{"compound": "Ba4As", "space_group": "I4/m, No. 87", "system": "neutral V_As center, supercell size: 25 atoms", "method": "DFT-PBEsol", "electronic DOS in a window of about ±0.4 eV centered on the Fermi energy [states/eV per atom]": 1.228}
{"compound": "TiSc4N5", "space_group": "I4/mmm, No. 139", "system": "neutral V_Sc center (site 1 of 2), supercell size: 50 atoms", "method": "DFT-HSE06", "electronic DOS in a window of about ±0.4 eV centered on the Fermi energy [states/eV per atom]": 0.066}